First-principles data

crystal  space group  case  method  remark  result
YPd  Cmcm  DFT-r2SCAN optimised structure, a_0 < c_0 < b_0  r2SCAN + Boltzmann transport with a constant mean free path  this method missed its lab check; the mean Hall coefficient's sign depends on the scattering that is assumed; the bands' parts of the mean Hall coefficient nearly cancel, so unequal scattering could change even its sign; so anisotropic that a polycrystal's value can lie far from the mean  295 K ordinary Hall coeff. (low field, B along a, − for electrons, + for holes) -0.375 ×10⁻¹⁰ m³/C; ordinary low-field Hall coefficient R_H for B ∥ b at 295 K (negative for electrons) 0.317 ×10⁻¹⁰ m³/C; ordinary part of the weak-field Hall coefficient at 295 K for H//c (R_H < 0 if electron-like) 0.208 ×10⁻¹⁰ m³/C; low-field ordinary Hall constant at 295 K, averaged over field directions (positive if hole-like) 0.050 ×10⁻¹⁰ m³/C
HfAu  P4/nmm  r2SCAN structure  LAK + Boltzmann transport with a constant relaxation time  the same calculation in r2SCAN missed its lab check on Hall coefficients for a constant mean free path; a component's sign depends on the scattering that is assumed  295 K ordinary Hall coeff. (low field, B along a, − for electrons, + for holes) -0.387 ×10⁻¹⁰ m³/C; ordinary part of the weak-field Hall coefficient at 295 K for H//c (R_H < 0 if electron-like) 2.15 ×10⁻¹⁰ m³/C; low-field ordinary Hall constant at 295 K, averaged over field directions (positive if hole-like) 0.458 ×10⁻¹⁰ m³/C
Pd7P3  R-3  r2SCAN structure  r2SCAN + Boltzmann transport with a constant mean free path  this method missed its lab check; the mean Hall coefficient's sign depends on the scattering that is assumed; the bands' parts of the mean Hall coefficient nearly cancel, so unequal scattering could change even its sign  295 K ordinary Hall coeff. (low field, B along a, − for electrons, + for holes) 0.656 ×10⁻¹⁰ m³/C; ordinary part of the weak-field Hall coefficient at 295 K for H//c (R_H < 0 if electron-like) 3.44 ×10⁻¹⁰ m³/C; low-field ordinary Hall constant at 295 K, averaged over field directions (positive if hole-like) 1.58 ×10⁻¹⁰ m³/C
antiperovskite Ni3InN  -  r²SCAN geometry  r2SCAN+SOC + Boltzmann transport with a constant relaxation time  the same calculation in r2SCAN missed its lab check on Hall coefficients for a constant mean free path  ordinary R_H (295 K, B → 0) 7.94 ×10⁻¹⁰ m³/C
Li4RhH5  I4/mmm  r²SCAN geometry  LAK + Boltzmann transport with a constant relaxation time  the same calculation in r2SCAN missed its lab check on Hall coefficients for a constant mean free path  295 K ordinary Hall coeff. (low field, B along a, − for electrons, + for holes) -0.499 ×10⁻¹⁰ m³/C; ordinary part of the weak-field Hall coefficient at 295 K for H//c (R_H < 0 if electron-like) -5.24 ×10⁻¹⁰ m³/C; low-field ordinary Hall constant at 295 K, averaged over field directions (positive if hole-like) -2.08 ×10⁻¹⁰ m³/C
ZrCd  P4/nmm  r²SCAN geometry  PBEsol + Boltzmann transport with a constant relaxation time  the same calculation in r2SCAN missed its lab check on Hall coefficients for a constant mean free path; a component's sign depends on the scattering that is assumed  295 K ordinary Hall coeff. (low field, B along a, − for electrons, + for holes) 5.61 ×10⁻¹⁰ m³/C; ordinary part of the weak-field Hall coefficient at 295 K for H//c (R_H < 0 if electron-like) 0.500 ×10⁻¹⁰ m³/C; low-field ordinary Hall constant at 295 K, averaged over field directions (positive if hole-like) 3.90 ×10⁻¹⁰ m³/C
LaIrSi3  I4mm  r²SCAN geometry  PBEsol + Boltzmann transport with a constant mean free path  the same calculation in r2SCAN missed its lab check  295 K ordinary Hall coeff. (low field, B along a, − for electrons, + for holes) 0.446 ×10⁻¹⁰ m³/C; ordinary part of the weak-field Hall coefficient at 295 K for H//c (R_H < 0 if electron-like) 3.15 ×10⁻¹⁰ m³/C; low-field ordinary Hall constant at 295 K, averaged over field directions (positive if hole-like) 1.35 ×10⁻¹⁰ m³/C
Ru7B3  P63mc  r²SCAN geometry  LAK + Boltzmann transport with a constant mean free path  the same calculation in r2SCAN missed its lab check  295 K ordinary Hall coeff. (low field, B along a, − for electrons, + for holes) 0.825 ×10⁻¹⁰ m³/C; ordinary part of the weak-field Hall coefficient at 295 K for H//c (R_H < 0 if electron-like) 5.70 ×10⁻¹⁰ m³/C; low-field ordinary Hall constant at 295 K, averaged over field directions (positive if hole-like) 2.45 ×10⁻¹⁰ m³/C